DFT results

When tetragonal RhPdSn4 intermetallic (space group P4/mmm, no. 123) is calculated with DFT (r2SCAN), the DOS(E_F) is 0.36 per eV per atom.

We ran DFT (r2SCAN) on hexagonal yttrium ruthenium silicide Y2Ru12Si7 (space group P-6, no. 174) and found that its DOS(E_F) is 0.90 per eV per atom.